DFT results

- Cu1 In3 Sb2 Te2 (P-4m2): r²SCAN misfit strain for the best symmetry-preserving match to InP(001) 8.0 %, misfit strain for the best simple symmetry-preserving match to InP(001) 8.0 %, in-plane strain for the best simple epitaxial match to (001)-oriented InP 8.0 %